G0W0@r²SCAN predicts that Sr2Mn2O5 (space group Pbam) (start: r²SCAN) has a r2SCAN+G0W0 band gap of 2.71 eV, a G0W0/r2SCAN lowest spin-allowed direct bandgap of 2.74 eV, an exchange splitting of the conduction band minimum from G0W0 on top of r2SCAN of 0.00 eV and a valence band edge spin splitting (G0W0 on r2SCAN) of 0.00 eV. G0W0@r²SCAN predicts that CuV2O6 (space group P-1) (start: r²SCAN) has a r2SCAN+G0W0 band gap of 2.60 eV, a G0W0/r2SCAN lowest spin-allowed direct bandgap of 2.85 eV, an exchange splitting of the conduction band minimum from G0W0 on top of r2SCAN of 1.04 eV and a valence band edge spin splitting (G0W0 on r2SCAN) of 0.22 eV. G0W0@r²SCAN gives MgCr2S4 (space group Fd-3m) (start: r²SCAN) a r2SCAN+G0W0 band gap of 2.54 eV, a G0W0/r2SCAN lowest spin-allowed direct bandgap of 2.54 eV, an exchange splitting of the conduction band minimum from G0W0 on top of r2SCAN of 0.12 eV and a valence band edge spin splitting (G0W0 on r2SCAN) of 0.55 eV. G0W0@r²SCAN predicts that CuMnO2 (space group C2/m) (start: r²SCAN) has a r2SCAN+G0W0 band gap of 1.61 eV, a G0W0/r2SCAN lowest spin-allowed direct bandgap of 1.83 eV, an exchange splitting of the conduction band minimum from G0W0 on top of r2SCAN of 0.00 eV and a valence band edge spin splitting (G0W0 on r2SCAN) of 0.00 eV.